CuTbPbSe₃ (Pnma) by r²SCAN -> nearest neighbours (Cu–Se) 2.42 Å, nearest neighbours (Tb–Se) 2.85 Å, nearest neighbours (Pb–Se) 3.13 Å
C11H4Cl2F3N5O3S4 (P-1) by r2SCAN+rVV10 -> nearest neighbours (C–H) 1.08 Å, nearest neighbours (C–N) 1.31 Å, nearest neighbours (C–F) 1.34 Å, nearest neighbours (C–C) 1.38 Å, nearest neighbours (O–S) 1.45 Å, nearest neighbours (N–S) 1.60 Å
TlKGeSeS₂ (P1̄) by r2SCAN+rVV10 -> nearest neighbours (Ge–S) 2.17 Å, nearest neighbours (Ge–Se) 2.32 Å, nearest neighbours (Tl–Se) 3.06 Å, nearest neighbours (K–S) 3.21 Å
NpLi₂Cs₂Se₄ (C2/m) by r2SCAN+rVV10 -> nearest neighbours (Li–Se) 2.53 Å, nearest neighbours (Np–Se) 2.82 Å, nearest neighbours (Cs–Se) 3.63 Å
NpAuRbSe₃ (Cmcm) by r2SCAN+rVV10 -> nearest neighbours (Au–Se) 2.55 Å, nearest neighbours (Np–Se) 2.85 Å, nearest neighbours (Rb–Se) 3.43 Å
Cs3CdCl5 (I4/mcm) by r2SCAN+rVV10 -> nearest neighbours (Cd–Cl) 2.46 Å, nearest neighbours (Cs–Cl) 3.36 Å
C3H10Cl2N2Pd (Pbcm) by r2SCAN+rVV10 -> nearest neighbours (N–H) 1.02 Å, nearest neighbours (H–C) 1.09 Å, nearest neighbours (N–Pd) 2.04 Å, nearest neighbours (H–Cl) 2.28 Å
BaB2S4 (P21/c) by r²SCAN -> nearest neighbours (B–S) 1.89 Å, nearest neighbours (Ba–S) 3.12 Å
C₁₄H₁₄N₂Na₂O₅ (Pc) by r2SCAN+rVV10 -> nearest neighbours (Na–O) 2.27 Å
Th6Mn23 (Fm-3m) by r²SCAN -> nearest neighbours (Mn–Mn) 2.64 Å, nearest neighbours (Th–Mn) 3.18 Å
Sr2LaGe6 (P6/mmm) by r²SCAN -> nearest neighbours (Ge–Ge) 2.54 Å, nearest neighbours (La–Ge) 3.36 Å, nearest neighbours (Sr–Ge) 3.39 Å
C₂₂H₁₃F (P2₁) by r2SCAN+rVV10 -> nearest neighbours (C–H) 1.08 Å, nearest neighbours (C–F) 1.35 Å, nearest neighbours (C–C) 1.36 Å
C₁₀H₁₀Cl₄MnN₂ (C2/c) by r2SCAN+rVV10 -> nearest neighbours (N–H) 1.03 Å, nearest neighbours (H–C) 1.08 Å, nearest neighbours (C–C) 1.38 Å, nearest neighbours (H–Cl) 2.38 Å, nearest neighbours (Mn–Cl) 2.48 Å
PaHTeBr (R3m) by r2SCAN+rVV10 -> nearest neighbours (Pa–H) 2.31 Å, nearest neighbours (H–Br) 2.98 Å, nearest neighbours (Pa–Te) 3.06 Å
Cs2AmTe3O12 (R-3m) by r²SCAN -> nearest neighbours (Te–O) 1.88 Å, nearest neighbours (Am–O) 2.19 Å, nearest neighbours (Cs–O) 3.22 Å
Sr₂Se₃ (C2/c) by r2SCAN+rVV10 -> nearest neighbours (Se–Se) 2.46 Å, nearest neighbours (Sr–Se) 3.03 Å
AlPd₂Sc₄ (R3̄m) by r²SCAN -> nearest neighbours (Sc–Pd) 2.74 Å, nearest neighbours (Sc–Al) 2.91 Å
AgPdTa₃ (I4mm) by r²SCAN -> nearest neighbours (Ta–Pd) 2.75 Å, nearest neighbours (Pd–Ag) 2.81 Å, nearest neighbours (Ta–Ta) 2.81 Å
VTi₆Te₂ (P6̄2m) by r²SCAN -> nearest neighbours (Ti–V) 2.51 Å, nearest neighbours (Ti–Te) 2.80 Å
Fe3Ni13 (P-6m2) by r²SCAN -> nearest neighbours (Ni–Ni) 2.44 Å, nearest neighbours (Fe–Ni) 2.48 Å
VBaCsTe₄ (P2₁/m) by r2SCAN+rVV10 -> nearest neighbours (V–Te) 2.47 Å, nearest neighbours (Ba–Te) 3.48 Å, nearest neighbours (Cs–Te) 3.81 Å
ordered V₂Ga₀.₅Al₀.₅N (P6̄m2) by r²SCAN -> nearest neighbours (V–N) 2.00 Å, nearest neighbours (V–Ga) 2.69 Å, nearest neighbours (V–Al) 2.73 Å
Cu₂Rb₂Si₈O₁₉ (P2₁/m) by r2SCAN+U -> nearest neighbours (Si–O) 1.58 Å, nearest neighbours (Cu–O) 1.90 Å, nearest neighbours (Rb–O) 2.99 Å
BaCuSb2 (P4/nmm) by r2SCAN+rVV10 -> nearest neighbours (Cu–Sb) 2.60 Å, nearest neighbours (Sb–Sb) 3.16 Å, nearest neighbours (Ba–Sb) 3.50 Å